{"compound": "ordered Sn0.25Si0.75", "space_group": "Fmm2", "method": "PET-MAD-S 1.6 (machine-learned potential)", "remark": "without LO-TO splitting", "highest zone-center phonon frequency [cm⁻¹]": 463}
{"compound": "B2 MgEr", "method": "DFT (PBEsol)", "remark": "without LO-TO splitting", "highest zone-center phonon frequency [cm⁻¹]": 207}